ZnGeAsP in #24 by HSE06 hybrid DFT => calculated direct gap Eg^dir 1.69 eV, calculated band gap with SOC 1.60 eV
Li8P2Se in #71 by r2SCAN meta-GGA => VB1–VB2 splitting 0.05 eV
AuCo2Te4 in #227 by r2SCAN meta-GGA => Fermi-level DOS projected onto Co 3d orbitals (per eV per Co atom) 0.31, Fermi-level DOS projected onto Au 5d orbitals (per eV per Au atom) 0.12, Fermi-level DOS projected onto Te 5s orbitals (per eV per Te atom) 0.005, Fermi-level DOS projected onto Te 5p orbitals (per eV per Te atom) 0.33
Ag5Mg in #65 by r2SCAN meta-GGA => volume-normalized absorption cross section of a small nanosphere in water (400–700 nm) 39 μm²/μm³, volume-normalized absorption cross section of a small nanosphere in water (700–1350 nm) 0.60 μm²/μm³
Ca3Ni2In7 in Cmmm by r2SCAN meta-GGA => ε2 at 0.5 eV excluding the intraband (Drude) term 64, ε2 at 0.75 eV excluding the intraband (Drude) term 56, ε2 at 1 eV excluding the intraband (Drude) term 50, ε2 at 1.25 eV excluding the intraband (Drude) term 40, ε2 at 1.5 eV excluding the intraband (Drude) term 32, ε2 at 2 eV excluding the intraband (Drude) term 16
C22H12N2O2S in P-1 by r2SCAN+rVV10 => electric field gradient Vzz at S 5.47 ×10²¹ V/m², quadrupole asymmetry parameter for sulfur 0.14, absolute value of eQV_zz/h at the sulfur nucleus 9.18 MHz, highest pure quadrupole resonance frequency of sulfur 4.60 MHz
Pt2DyGe2 in #129 by r2SCAN meta-GGA => ε2 at 0.5 eV excluding the intraband (Drude) term 48, ε2 at 0.75 eV excluding the intraband (Drude) term 32, ε2 at 1 eV excluding the intraband (Drude) term 27, ε2 at 1.25 eV excluding the intraband (Drude) term 21, ε2 at 1.5 eV excluding the intraband (Drude) term 18, ε2 at 2 eV excluding the intraband (Drude) term 13
LaBa3O4 in #12 by r2SCAN meta-GGA => average Bader volume of Ba 25.2 Å^3, average Bader volume of La 20.0 Å^3, average Bader volume of O 15.9 Å^3
Bi2La4S9 in #62 by r2SCAN+rVV10 => K0 74 GPa
ZnLa2Se in #63 by r2SCAN+rVV10 => occupation n_5d per La atom 2.3, occupied La 5d band centre relative to EF -2.08 eV, occupation n_4f per La atom 0.2, occupied La 4f band centre relative to EF -1.86 eV, occupation n_3d per Zn atom 9.9, occupied Zn 3d band centre relative to EF -7.13 eV
GaIr2CaSi in #129 by r2SCAN meta-GGA => plasma frequency ωp 4.24 eV, r.m.s. Fermi speed 6.45 ×10⁵ m/s, ρ0 × λ 18.0 ×10⁻¹⁶ Ω m², lowest plasma frequency ωp 3.91 eV, highest plasma frequency ωp in any direction 4.39 eV, resistivity scaling figure of merit ρλ for the best axis 16.4 ×10⁻¹⁶ Ω m²
C12H5N5O2S6 in #2 by r2SCAN+rVV10 shifted to the HSE06 gap => refractive index at 589 nm nearly normal to the bc plane 1.38, refractive index (589 nm, 34° from c) 2.33, refractive index at 589 nm for light polarized at 21° to b 3.09
VNi4P2 in P42/mnm by r2SCAN meta-GGA => Ni–P nearest-neighbor distance 2.16 Å, V–P nearest-neighbor distance 2.63 Å
Pd2Cu5Al in Pbam by r2SCAN meta-GGA => unscreened intraband plasma energy 5.35 eV, minimum unscreened plasma energy over polarizations 5.00 eV, −ε1/ε2 at 633 nm 0.93, αs (opaque sample) 28 %, light transmittance τv of a 10 nm layer 33 %, bandwidth of hyperbolic dispersion 0.00 eV
Ir5CrMg2B2 in #127, Ir-193 Mossbauer data by r2SCAN meta-GGA => ⟨δ⟩ relative to Ir metal -0.03 mm/s
C3H5N5O6 in #2 by r2SCAN+rVV10 => average Bader volume of C 6.8 Å^3, average Bader volume of H 2.7 Å^3, average Bader volume of O 15.0 Å^3, average Bader volume of N 10.9 Å^3
C12H24CuN10O8 in #2 by r2SCAN+rVV10 => occupation n_2p per N atom 3.3, N 2p-band center vs. VBM (occupied states) -4.34 eV, occupation n_1s per H atom 0.5, H 1s-band center vs. VBM (occupied states) -6.81 eV
Rh4Ba3Sb4 in #71 by r2SCAN+rVV10 => average Bader charge of Ba 1.27 e, average Bader charge of Rh -0.71 e, average Bader charge of Sb -0.24 e
Cr2SeS3 in #156 by r2SCAN+rVV10 => in-plane (ab) electron effective mass 2.6 m_e
Y2IrPdIn4 in Amm2 by r2SCAN meta-GGA => density of states at the Fermi level 0.52 per eV per atom
perovskite CdCsF3 by r2SCAN shifted to the HSE06 gap => long-wavelength refractive index 1.57, clamped-ion dielectric permittivity ε(∞) 2.46, refractive index at 589 nm 1.58, Abbe number Vd 73, photon energy hν at the 1 per micron onset of direct absorption 6.72 eV, calculated blueshift of the absorption onset from the bandgap 1.30 eV
IrFe3 in #123 by r2SCAN meta-GGA => average Bader charge of Fe 0.38 e, average Bader charge of Ir -1.13 e
AuInGeS3 in Cmcm by r2SCAN+SOC => r2SCAN gap with SOC 0.87 eV
Y6GeTe2Se3 in C2/m by r2SCAN+rVV10 => plasma frequency ωp 3.45 eV, r.m.s. Fermi speed 5.54 ×10⁵ m/s, ρ0 × λ 23.8 ×10⁻¹⁶ Ω m², lowest plasma frequency ωp 3.30 eV, highest plasma frequency ωp in any direction 3.70 eV, resistivity scaling figure of merit ρλ for the best axis 21.5 ×10⁻¹⁶ Ω m²
TaAlSr4O8 in #65 by r2SCAN meta-GGA => average Bader volume of Sr 16.3 Å^3, average Bader volume of Al 3.2 Å^3, average Bader volume of Ta 8.6 Å^3, average Bader volume of O 14.0 Å^3
BiAc2Tl3S6 in #12 by r2SCAN+rVV10 => E_hull 40 meV/atom, cohesive energy per atom 4.29 eV per atom, mass per unit volume 6.91 g cm⁻³, DFT+SOC formation energy -1.241 eV per atom
Y3PdAl5 in P-62m by r2SCAN meta-GGA => electric field gradient Vzz at Y -4.73 ×10²¹ V/m², quadrupole asymmetry parameter for yttrium 0.49, electric field gradient Vzz at Pd -1.45 ×10²¹ V/m², quadrupole asymmetry parameter for palladium 0.00, absolute value of eQV_zz/h at the palladium nucleus 23.1 MHz, highest pure quadrupole resonance frequency of palladium 6.92 MHz
Cs3AcPu2Se6 in C2/m by r2SCAN+rVV10 => average Bader volume of Cs 38.9 Å^3, average Bader volume of Ac 26.0 Å^3, average Bader volume of Pu 22.3 Å^3, average Bader volume of Se 39.2 Å^3
Ba2RhNpS6 in C2/m by r2SCAN shifted to the HSE06 gap => long-wavelength refractive index 3.07, clamped-ion dielectric permittivity ε(∞) 9.44, refractive index at 589 nm 3.22, long-wavelength refractive-index anisotropy 0.289, birefringence (λ = 589 nm) 0.502, photon energy hν at the 1 per micron onset of direct absorption 1.13 eV
Ga7Ba in #12 by r2SCAN meta-GGA => reflectivity (450 nm) 68 %, reflectivity (550 nm) 69 %, reflectivity (633 nm) 69 %, reflectivity (650 nm) 69 %
SnTi2Y in #63 by r2SCAN meta-GGA => occupation n_5p per Sn atom 3.3, occupied Sn 5p band centre relative to EF -2.15 eV
TbFe(CN)6·4H2O in #63 by r2SCAN+rVV10 => O–H nearest-neighbor distance 0.97 Å, C–N nearest-neighbor distance 1.16 Å, Fe–C nearest-neighbor distance 1.89 Å, Tb–O nearest-neighbor distance 2.33 Å